Calculated properties

C15 LaPt2 (Fd-3m) was studied in GGA-PBEsol, where its electron-phonon mass enhancement parameter λ equals 0.202 and its electronic mean free path ℓ at 300 K equals 9.592 nm.

InAl2N3 (I-4m2) (-1.5% biaxial strain in the (001) plane) was studied in GGA-PBEsol, where its wavenumber of the lowest-lying optical phonon at the Brillouin zone centre (negative if imaginary) equals 151.3 cm-1, its directionally averaged lattice thermal conductivity κL at 300 K equals 97.16 W/(m K), its basal-plane (⊥ c) lattice thermal conductivity at T = 300 K equals 119.5 W/(m K) and its isotopically pure lattice thermal conductivity κ_pure at 300 K, averaged over x, y and z equals 97.82 W/(m K).